Simulation summary

crystal; symmetry; case; theory; remark; result
AlN(0001), with NH2 on three in four of the top Al atoms and NH3 on the rest, carrying the product of Ru(tmm)(CO)3 → Ru(tmm)(CO)2* + CO; -; reaction Ru(tmm)(CO)2* + H2 → Ru(tmm)(CO)2(H2) (which leaves the surface), supercell area 1.00 nm², p_gas = 10 Pa; transition-state theory on ωB97M-V//r2SCAN+rVV10; "not checked against measurements; the polar slab has an unscreened field; the precursor's own reaction is doubtful"; "Arrhenius activation energy of the reaction from the adsorbed state at 250 °C 0.86 eV; log10 of the forward rate constant from the adsorbed state (s⁻¹) at 250 °C 3.7; log k_b (base 10, backward reaction, s⁻¹) at 250 °C 5.7; log10 of the reactive sticking probability at 250 °C -8.5"
a shorted capacitor of polar (Pca21) ZrO2 (001) between LaO-ended LaNiO3(001) electrodes; -; 8 cation planes thick, cubic perovskite LaNiO3 strained to fit the film, abrupt single-domain model, polarization counted from cubic fluorite; RPBE on r2SCAN+rVV10 geometries; "not checked against measurements; the electrode is strained by up to 5.7%; an electrode reconstructed"; normal component of the electric field within the film (negative if directed against the polarisation) -1.6 MV/cm
polar orthorhombic (Pca21) Hf0.5Zr0.5O2 with Gd on 6.25% of the cation sites, Ge on 3.12% of the cation sites and compensating vacancies on 1.56% of the O sites; -; stress-free, one quasi-random Zr15Hf14Gd2GeO63 cell, lowest unconstrained path found for polarization reversal in 32 formula units; HSE06 on r2SCAN+rVV10 geometries; not checked against measurements; energy barrier for polarization reversal 27.8 meV per formula unit
gaseous Cu(OMe)2; -; name: dimethoxocopper; CCSD(T)//ωB97X-D3(BJ); "not checked against measurements; a ground state's spin is unsure"; ionization energy (adiabatic) 8.84 eV
scission of chemisorbed SiCl2OH into adsorbed SiClOH and adsorbed Cl on CsCl-type RuSi(110) with Ru/Si termination; -; -; r2SCAN+rVV10//rev-vdW-DF2; the same calculation in rev-vdW-DF2 missed its lab check; activation barrier relative to the adsorbed reactant 0.71 eV
Ru; P63/mmc, #194; Re_Ru; PBEsol + defect scattering theory; -; direction-averaged residual resistivity per atomic percent in the dilute limit 0.641 μΩ cm per at.%
amorphous SiO2; -; one Ne atom, at one cell's lowest site, centred 2.82 Å from the nearest atom of the undisturbed glass, closest contact Ne to O 2.84 Å; rev-vdW-DF2 on r2SCAN+rVV10 geometries; "not checked against measurements; a learned potential made the glass"; binding energy of the dissolved species in the host (free gas as zero, negative if bound) -0.07 eV
low-density amorphous InGaZnO4 (5.53 g/cm³); -; "H atom (neighbours Ga at 1.63 Å (which has 4 O), In at 2.15 Å (5 O); nearest O at 2.49 and 2.53 Å) at an O vacancy holding two H (charge 0; as two H on metals; the missing O was bonded to 2 In, 1 Ga and 1 Zn; nearest metals Ga at 1.7 Å, Zn at 2.1 Å, In at 2.5 Å, In at 2.8 Å and Ga at 2.9 Å)"; LAK on r2SCAN geometries; "such values missed their lab check, which had only other elements; a learned potential made the glass"; "²H QCC (C_Q) 0.077 MHz; EFG tensor asymmetry 0.10"
free-standing (-111) slab of monoclinic (P21/c) ZrO2 with 5 cation layers; -; each surface carrying 4 added H2O per 44 Å²; r2SCAN on r2SCAN+rVV10 geometries; the same calculation in r2SCAN+rVV10 missed its lab check; "surface energy per unit area (mean of both faces, relative to the crystal and free H2O at 0 K) -0.42 J m-2; binding energy per adsorbed H2O relative to the pristine film (negative for favorable binding) -1.078 eV"
transition state for the gas-phase ligand-exchange reaction WCl5 + Si2H6 → WHCl4 + SiH3SiH2Cl; -; doublet pathway; ωB97X-D3(BJ); -; "Si-Cl distance (forming bond) 2.36 Å; Mayer bond order between the bond-forming Si and Cl atoms 0.61"
vacancy-compensated Y-doped Pca2₁ HfO2 (Y on 6.25% of cation sites, vacancies on 1.56% of O sites) with the dopants filling adjacent cation planes normal to b in turn; -; stress: 0, cell: Hf30Y2O63, polarization switching: homogeneous, path: via tetragonal; r2SCAN+rVV10; "this method missed its lab check; real films switch at far lower fields"; "homogeneous-switching coercive field from the path's steepest slope, forward 16.0 MV/cm; homogeneous-switching coercive field from the path's steepest slope, backward 13.0 MV/cm"
gas-phase dissociative ionization e⁻ + SnH3(OiPr) → SnH3⁺ + OiPr + 2 e⁻; -; -; PBE0-D3(BJ)//ωB97X-D3(BJ); not checked against measurements; thermochemical threshold at 0 K 10.78 eV